Sn3GeO8 (R-3)
functional: AM05
energy of mixing from SnO2 and GeO2 in the Pa-3 structure: 2.922 meV/atom

AlBP2 (R3m), +2.4% shear strain between [1-100] and [0001]
functional: HSE
computed band gap: 1.2 eV

monoclinic Be2Hg4TeSe5 (Cm)
functional: SevenNet-0 (machine-learned potential)
formation energy: -0.4 eV/atom

tetragonal KMgAgTe2 (I-4m2)
functional: r2SCAN+D4
volume: 30 Å³/atom

triclinic InGaSTe (P1)
functional: SCAN+rVV10
volume: 28 Å³/atom

hexagonal CaInAsO (P6_3mc)
functional: r²SCAN
formation energy: -1.6 eV/atom

tetragonal Ba3AlO5 (I4/mcm)
functional: GGA-PBEsol
density of states within about 0.4 eV of the Fermi level: 0.792 states/eV per atom
shear modulus (Hill average): 37.97 GPa
Young's modulus (Hill average): 98.05 GPa
elastic constant C11: 117.7 GPa
elastic constant C12: 45.81 GPa
elastic constant C13: 60.61 GPa

L12 TiAl3
functional: GGA-PBEsol
volume: 15 Å³/atom